Calculated properties

Ba₃In₂Ge₃ [#63] by r²SCAN -> mean Bader charge (Ba) 1.19 e, mean Bader charge (In) -0.02 e, mean Bader charge (Ge) -1.17 e
Cs₂BaPa₂O₇ [#139] by r²SCAN -> mean Bader charge (Cs) 0.84 e, mean Bader charge (Ba) 1.61 e, mean Bader charge (Pa) 2.91 e, mean Bader charge (O) -1.30 e